DFT results

We ran rev-vdW-DF2 on Hf(HI)NI2/HfN(100) with mixed Hf/N termination and found that its Hf–N bond distance in the adsorbate is 1.91 Å.